{"compound": "rhombohedral Au12 Cu1 Zn7", "space_group": "No. 148", "method": "r²SCAN", "states at the Fermi level per eV per atom of its element (Cu 3d)": 0.097, "states at the Fermi level per eV per atom of its element (Au 5d)": 0.062, "states at the Fermi level per eV per atom of its element (Zn 3d)": 0.005}
{"compound": "hexagonal B7 Co12 Hf2", "space_group": "No. 174", "method": "r²SCAN", "states at the Fermi level per eV per atom of its element (Hf 5d)": 0.26, "states at the Fermi level per eV per atom of its element (Co 3d)": 0.60, "states at the Fermi level per eV per atom of its element (B 2p)": 0.12}
{"compound": "tetragonal Mo4 Nb1 W5", "space_group": "No. 123", "method": "r²SCAN", "states at the Fermi level per eV per atom of its element (Nb 4d)": 0.50, "states at the Fermi level per eV per atom of its element (W 5d)": 0.39, "states at the Fermi level per eV per atom of its element (Mo 4d)": 0.36}
{"compound": "monoclinic Au1 Sc6 Se5", "space_group": "No. 12", "method": "r²SCAN", "states at the Fermi level per eV per atom of its element (Au 5d)": 0.064, "states at the Fermi level per eV per atom of its element (Sc 3d)": 0.53, "states at the Fermi level per eV per atom of its element (Se 4p)": 0.047}